Calculated properties

(010) ferroelectric orthorhombic ZrO$_{2}$ surface, 10.1 Å film | PBEsol | electron affinity (EA): 3.75 eV; vs experimental value: ZrO2 (phase not stated): electron affinity 2.5 eV
Hf$_{3}$ZrTi$_{2}$N$_{6}$ (space group P2/m, monoclinic), neutral C$_{i}$ center, 24-atom cell | revPBE | electronic density of states near the Fermi level (within about 0.4 eV): 0.320 states/eV per atom